DFT results

| Compound | Space group | Case | Method | Electron affinity χ [eV] |
|---|---|---|---|---|
| Sr₂UCu₂S₅ (010) surface | #12 | 7.8 Å thick film | HSE12 | 3.55 |
| NbTeI₃ | #13 | sheet, 1L | HSE06+D3(BJ) | 4.26 |
| ordered Cd₀.₄Hg₀.₄Zn₀.₂S (010) surface | #8 | 8.1 Å thick film | PBEsol | 4.52 |
| HfZr₂SiC₄ (11-20) surface | #156 | 3.4 Å thick film | vdW-DF2 | 3.43 |